[HISS] interstitial oxygen near the 4H-SiC(11-20)/SiO2 interface, 0.6 Å into the amorphous SiO2 from interface 1, bonded to 2 Si at charge +2, bonded to 2 Si at charge -2 (remark: one site in one model; its rebonding leaves an atom further out short of a bond; the defect moves or rebonds away from this site; not converged with the cell's size; its depth differs with its charge; the same calculation in HSE06 missed its lab check): effective correlation energy U (charge -1) = -0.58 eV